Calculated properties

crystal  space group  system  theory  electron work function [eV]
Y2Co12P7  P-6, No. 174  (11-20) surface plane, CoP-terminated, with P beneath  r2SCAN meta-GGA  4.59
CaPdAl  Pbcm  (010) surface, ending in 2 Al over Ca  r2SCAN meta-GGA  4.09
Mg5AgIn4  P4/mmm, No. 123  (001) surface plane, Mg-terminated, with In, Mg and Ag beneath  r2SCAN meta-GGA  3.80
MnAl10  Fd-3m  (110) surface, ending in 2 Al over 2 Al (out of 5 Al) and MnAl5  r2SCAN meta-GGA  4.34
Ba7Al4Sb9  Pmmn, No. 59  (110) surface plane, Ba-terminated, with Sb beneath  r2SCAN+rVV10  2.76
In2Cr3O8  C2/m, No. 12  (001) surface plane, terminated by half a layer of O, with half a layer of Cr, half a layer of O and In beneath  r2SCAN meta-GGA  5.52
NbPdSi  Pnma  (001) surface, ending in Pd over Si  r2SCAN meta-GGA  4.41
BaIr2Cu  R3m, No. 160  (10-11) surface plane, Cu-terminated, with Ba beneath  r2SCAN meta-GGA  3.13
YIrSi2  Immm, No. 71  (103) surface plane, YSi2-terminated, with 2 Si beneath  r2SCAN meta-GGA  3.93
Ni3Pt  Pmmm, No. 47  (001) surface plane, Ni-terminated, with Pt beneath  r2SCAN meta-GGA  4.36
NbBe2  Fd-3m, No. 227  (110) surface plane, NbBe-terminated, with Be beneath  r2SCAN meta-GGA  4.16
Dy2MgGe2  P4/mbm  (100) surface, ending in half a plane of Mg over Ge  r2SCAN meta-GGA  3.88
Heusler Ru2CrSn  -  (100) surface plane, terminated by half a layer of Ru, with CrSn beneath  r2SCAN meta-GGA  3.66
Ni3In2S2 shandite  -  (0001) surface plane, In-terminated, with S beneath  r2SCAN meta-GGA  4.58
CoNi3Si4  Pm, No. 6  (001) surface plane, Si-terminated, with Ni beneath  r2SCAN meta-GGA  4.59
Ti2InN MAX phase  -  (0001) surface plane, In-terminated, with Ti beneath  r2SCAN meta-GGA  3.90
Pt2PdAl  Fmmm, No. 69  (010) surface plane, Pd2Al2-terminated, with Pt beneath  r2SCAN meta-GGA  4.69
cubic Laves phase YPt2  -  (110) surface plane, terminated by half a layer of Pt, with YPt beneath  r2SCAN meta-GGA  4.01
LaNi2Sn2  I4/mmm  (001) surface, ending in Sn over 2 Ni  r2SCAN meta-GGA  4.42
CeIr2Si  I41/amd, No. 141  (101) surface plane, Ce-terminated, with Ir, Si, Ir and Ce beneath  r2SCAN meta-GGA  3.53
Tb6CoTe2  Pmc21, No. 26  (011) surface plane, terminated by 2 Tb, with Te beneath  r2SCAN+rVV10  3.14
Bi4Sb3Te  Pm, No. 6  (100) surface plane, SbTe-terminated, with Bi beneath  r2SCAN+rVV10  4.56
ScRe2  P63/mmc  (10-11) surface, ending in half a plane of Re over ScRe  r2SCAN meta-GGA  3.47
CaIr2Si2  I4/mmm, No. 139  (001) surface plane, terminated by half a layer of Ca, with Si beneath  r2SCAN meta-GGA  2.12